{"compound": "Ag2ZnGeS4", "space_group": "Pc", "method": "DFT-PBEsol", "computed smallest direct gap [eV]": 0.967, "measured": "Ag2ZnGeS4 (tetragonal, I-42m): band gap 2.5 eV"}
{"compound": "SrZnGaN (strontium zinc gallium nitride)", "space_group": "P4/nmm", "method": "DFT-PBEsol", "lowest optical phonon at the zone centre (negative if imaginary) [cm⁻¹]": 77.60, "resistivity from phonons at 300 K (in the basal plane) [μΩ cm]": 10.56, "resistivity from phonons at 300 K (along c) [μΩ cm]": 67.70, "electron-phonon coupling constant λ": 0.390, "electrons' mean free path at 300 K [nm]": 10.88}
{"compound": "intermetallic TaNbCo6", "space_group": "P4/mmm", "method": "DFT-PBEsol", "lowest optical phonon at the zone centre (negative if imaginary) [cm⁻¹]": 140.9, "resistivity from phonons at 300 K (in the basal plane) [μΩ cm]": 11.03, "resistivity from phonons at 300 K (along c) [μΩ cm]": 11.72, "electron-phonon coupling constant λ": 0.184, "electrons' mean free path at 300 K [nm]": 9.807}
{"compound": "Al", "space_group": "R-3m", "method": "DFT-HSE06", "density of states within about 0.4 eV of the Fermi level [states/eV per atom]": 0.178}